zinc-blende ZnSe in F-43m, Al on Zn's site next to N on Se's site, charge 0, C3v symmetry by r2SCAN → bond length Al-N (at the defect, 64-site cell, one k-point) 1.857 Å, net spin moment 0 μB